{"compound": "Ru4BaKAs4", "space_group": "#65", "method": "r²SCAN", "E_form [eV/atom]": -0.66}
{"compound": "NaGeP", "space_group": "#186", "method": "PBE", "E_form [eV/atom]": -0.28}